Simulation summary

| Formula | System | Theory | Remark | Lower principal strain of the electrode to fit the film (positive if tensile) [%] | Higher principal strain of the electrode to fit the film (positive if tensile) [%] |
|---|---|---|---|---|---|
| a shorted capacitor of wurtzite Zn0.67Mg0.33O (0001) between Ti-ended TiC(111) electrodes | 8 cation planes thick, ordered alloy with zigzag chains of the rarer cation, rock-salt TiC strained to fit the film, single domain | r2SCAN+rVV10 | not checked against measurements | 6.0 | 6.1 |